First-principles data

Crystal; System; Theory; Remark; Electron affinity [eV]
MoWS4; sheet; LDA; -; 4.20
HfTi3Se6S2; two-dimensional (2D) nanosheet, same cell size and shape as HfSn3Se6S2; r2SCAN; -; 5.52
MoWS2Te2; two-dimensional (2D) nanosheet; PBEsol; doubtful; 3.28
WS2; sheet, +3.2% uniaxial strain in its plane, at right angles to a shortest lattice vector; HSE06@PBE; -; 3.81
In4TeSeS2; two-dimensional (2D) nanosheet, -2% in-plane uniaxial strain perpendicular to the shortest lattice vector; PBEsol; doubtful; 4.36
Ag2Ga2SeSTe2; two-dimensional (2D) nanosheet, same cell size and shape as In2Ga2SeSTe2; PBEsol+D3(BJ); -; 3.66
BePS3; two-dimensional (2D) nanosheet; HSE06; -; 3.56
In5GaTe6 (indium gallium telluride); two-dimensional (2D) nanosheet; HSE06@PBE; -; 3.53
InSbSe3; two-dimensional (2D) nanosheet, same cell size and shape as BiSbSe3; HSE06@PBE; doubtful; 4.57
MoW3Se6Te2; two-dimensional (2D) nanosheet, +1% in-plane uniaxial strain perpendicular to the shortest lattice vector; PBEsol; doubtful; 3.47
WSSe; sheet, +2.4% biaxial strain in its plane; WC; doubtful; 4.41
Ga4TeSe2S; sheet; LDA; doubtful; 4.19
molybdenum ditelluride; two-dimensional (2D) nanosheet, biaxially strained in plane by +4%; PBEsol; -; 4.21
ZrMoS4 (zirconium molybdenum sulfide); two-dimensional (2D) nanosheet, biaxially strained in plane by +2%; PBE; -; 6.21
magnesium dichloride; two-dimensional (2D) nanosheet; LAK; -; 1.52
WMoTe4 (tungsten molybdenum telluride); two-dimensional (2D) nanosheet, biaxially strained in plane by -0.8%; PW91; -; 3.70